hydroxylated m-HfO2(-111) slab, 2.3 OH nm⁻² terminal and 2.3 OH nm⁻² bridging, after exchanging 4.6 OH per nm² for F, one impact of a neutral 25 eV Ar atom, incidence normal to the surface, impact site 0.1 Å from the uppermost Hf atom, passing 1.88 Å from F sitting 0.6 Å above the top and 0.10 Å from Hf sitting 0.4 Å below the top, target at 0 K, taken at the strongest force on the projectile
functional: r2SCAN molecular dynamics
remark: the total energy wasn't well conserved; one trajectory, not a mean
instantaneous projectile kinetic energy: 1.19 eV